Computed values

Calculations on Ru_Al in tetragonal Al3Ti (titanium trialuminide) in I4/mmm (Al 4d site, D0_22 structure) with r2SCAN meta-GGA (remark: not checked against measurements) yield a formation energy relative to the most stable Ru site in the extreme Al-rich limit, where a native defect has zero formation energy of 2.60 eV, a formation energy relative to the most stable Ru site in the extreme Ti-rich limit, where a native defect has zero formation energy of 0.00 eV and an E_f − E_f,min for Ru sites at mid-range chemical potentials of 1.28 eV.
Calculations on Ru_Al in tetragonal Al3Zr (zirconium trialuminide) in I4/mmm (Al 4c site, D0_23 structure) with GGA-PBEsol (remark: not checked against measurements) yield a formation energy relative to the most stable Ru site in the extreme Al-rich limit, where a native defect has zero formation energy of 1.51 eV, a formation energy relative to the most stable Ru site in the extreme Zr-rich limit, where a native defect has zero formation energy of 0.00 eV and an E_f − E_f,min for Ru sites at mid-range chemical potentials of 0.00 eV.